First-principles data

formula	symmetry	method	result
C6H4KNO3	P21/c	r²SCAN+rVV10	average net Bader charge per K atom 0.89 e; average net Bader charge per C atom 0.18 e; average net Bader charge per O atom -0.80 e; average net Bader charge per N atom 0.22 e; average net Bader charge per H atom 0.06 e
Ga2Co3Mg	P4/mmm, #123	r2SCAN	average net Bader charge per Mg atom 1.57 e; average net Bader charge per Co atom -0.66 e; average net Bader charge per Ga atom 0.21 e
YPd2Al4	Pnma	r2SCAN	average net Bader charge per Y atom 1.56 e; average net Bader charge per Pd atom -3.17 e; average net Bader charge per Al atom 1.20 e
Cu4SrAsP2	P4/mmm, #123	r2SCAN	average net Bader charge per Sr atom 1.38 e; average net Bader charge per Cu atom 0.23 e; average net Bader charge per As atom -0.67 e; average net Bader charge per P atom -0.81 e
BiGaIn2	P4/mmm, #123	r²SCAN+rVV10	average net Bader charge per In atom 0.17 e; average net Bader charge per Ga atom -0.15 e; average net Bader charge per Bi atom -0.18 e
C20H12FeN8Pd	P-1, #2	r²SCAN+rVV10	average net Bader charge per Fe atom 1.42 e; average net Bader charge per Pd atom 0.64 e; average net Bader charge per C atom 0.28 e; average net Bader charge per N atom -1.08 e; average net Bader charge per H atom 0.09 e
In2AgPt2Mg5	P4/mbm, #127	r2SCAN	average net Bader charge per Mg atom 1.50 e; average net Bader charge per Pt atom -2.59 e; average net Bader charge per Ag atom -1.83 e; average net Bader charge per In atom -0.26 e
YZn11Ge	C2/m	r2SCAN	average net Bader charge per Y atom 1.61 e; average net Bader charge per Zn atom -0.09 e; average net Bader charge per Ge atom -0.60 e
SrBaGe3	Cmcm, #63	r2SCAN	average net Bader charge per Ba atom 1.24 e; average net Bader charge per Sr atom 1.32 e; average net Bader charge per Ge atom -0.85 e
Y3Co2Sn3	Cmcm	r2SCAN	average net Bader charge per Y atom 1.60 e; average net Bader charge per Co atom -0.77 e; average net Bader charge per Sn atom -1.08 e
Pd2Sn	Pnma	r2SCAN	average net Bader charge per Pd atom -0.38 e; average net Bader charge per Sn atom 0.76 e
MgAg2Au6	C2/m	r2SCAN	average net Bader charge per Mg atom 1.64 e; average net Bader charge per Ag atom 0.15 e; average net Bader charge per Au atom -0.33 e
InCo6As4	P-6m2, #187	r2SCAN	average net Bader charge per Co atom 0.17 e; average net Bader charge per In atom 0.83 e; average net Bader charge per As atom -0.46 e
PdIr5V2	Amm2, #38	r2SCAN	average net Bader charge per V atom 1.38 e; average net Bader charge per Ir atom -0.50 e; average net Bader charge per Pd atom -0.27 e
mullite-type Mn2BiO5	-	r²SCAN+U	average net Bader charge per Bi atom 2.04 e; average net Bader charge per Mn atom 1.91 e; average net Bader charge per O atom -1.17 e
GaFeCrTi	F-43m, #216	r2SCAN	average net Bader charge per Ti atom 1.15 e; average net Bader charge per Cr atom 0.15 e; average net Bader charge per Fe atom -0.82 e; average net Bader charge per Ga atom -0.48 e
La2CoGa4Sn2	I4/mmm	r2SCAN	average net Bader charge per La atom 1.34 e; average net Bader charge per Co atom -0.23 e; average net Bader charge per Ga atom -0.36 e; average net Bader charge per Sn atom -0.49 e
Co3Ta2P	P63/mmc, #194	r2SCAN	average net Bader charge per Ta atom 1.13 e; average net Bader charge per Co atom -0.45 e; average net Bader charge per P atom -0.91 e
AgCuSr3	C2/m, #12	r2SCAN	average net Bader charge per Sr atom 0.99 e; average net Bader charge per Cu atom -1.29 e; average net Bader charge per Ag atom -1.70 e
C36H29N3O8	P1	r²SCAN+rVV10	average net Bader charge per C atom 0.31 e; average net Bader charge per H atom 0.07 e; average net Bader charge per O atom -1.19 e; average net Bader charge per N atom -1.27 e
K2Li2TiS4	P42/mcm	r2SCAN	average net Bader charge per K atom 0.85 e; average net Bader charge per Li atom 0.88 e; average net Bader charge per Ti atom 1.75 e; average net Bader charge per S atom -1.30 e
Al2AgKCl8	R-3, #148	r²SCAN+rVV10	average net Bader charge per K atom 0.90 e; average net Bader charge per Ag atom 0.66 e; average net Bader charge per Al atom 2.46 e; average net Bader charge per Cl atom -0.81 e
In2Ca3Ge3O12	Ia-3d, #230	r2SCAN	average net Bader charge per Ca atom 1.63 e; average net Bader charge per In atom 2.02 e; average net Bader charge per Ge atom 2.43 e; average net Bader charge per O atom -1.35 e
Zr2Mn4P3	P-62m	r2SCAN	average net Bader charge per Zr atom 1.60 e; average net Bader charge per Mn atom 0.32 e; average net Bader charge per P atom -1.49 e